Calculated properties

crystal	symmetry	system	method	result
C32H16O6	No. 14	under an applied pressure of 2 GPa	r²SCAN+rVV10	calculated min. direct gap 0.848 eV
Ba3SrPd2O6	No. 5	-	MACE-MPA-0 (machine-learned potential)	mean atomic volume 17.6 Å3/atom